DFT results

Crystal	Space group	Method	Colour CIELAB (L*)	Colour CIELAB (a*)	Colour CIELAB (b*)	Colour CIELAB (C*)
monoclinic LaNiZn11	C2/m	r2SCAN	85	-1	-1	1
Y2Cu3AuGa4	P-4m2	r2SCAN	78	8	7	11
orthorhombic La3Mg2Au3In	Amm2	r2SCAN	82	-1	6	6
tetragonal BaRhPdSn2	P4/nmm	r2SCAN	79	-1	8	8